PBEsol gives the band of the O-H stretch of OH bonded to three Al (7 modes per cell) on chlorinated α-Al2O3(0001), with 5.1 terminal Cl and 5.1 bridging OH per nm² (1.4 nm² cell) (remark: not checked against measurements; rough, from few k-points) an IIR per cell (in-plane, x + y) of 1300 km/mol.
PBEsol ΔSCF on r²SCAN geometries predicts that a Mg_{Si}-V_{O} pair in alpha-quartz silica [No. 154] (charge -2, atom: Mg with 3 O at 1.90 Å, part of the defect) (remark: such values missed their lab check, which had only other elements; the frozen core may make Mg's shifts 10 to 20% too large) has a ΔEB(Mg 2p) relative to Mg_Si (q = -2) of 0.26 eV.